formula; space group; method; theoretical density [g/cm^3]; energy of cohesion [eV per atom]; experiment
Al2ZnTe4; P-4m2; r2SCAN+rVV10; 4.75; 3.19; Al2ZnTe4 (phase not stated): density = 4.955 g/cm³ (x-ray density)